Simulation summary

AgCdAlTe3 (space group C2221), temperature: 300 / r2SCAN meta-GGA / LTC in the direction of easiest heat flow at 300 K from the phonon Boltzmann equation at the r2SCAN level: 2.10 W/m-K / lattice contribution to the thermal conductivity at 300 K (directional average, single isotope per element, r2SCAN + BTE): 1.80 W/m-K / r2SCAN BTE 4ph share of heat-carrying phonon scattering at T = 300 K: 21.8 % / MFP below which phonons contribute 50% of κ_lat at 300 K (r²SCAN, BTE): 103.8 nm / lattice thermal conductivity κ_a at 300 K from r2SCAN BTE calculations: 1.55 W/m-K / κ_L along b at 300 K (r2SCAN, phonon BTE): 1.75 W/m-K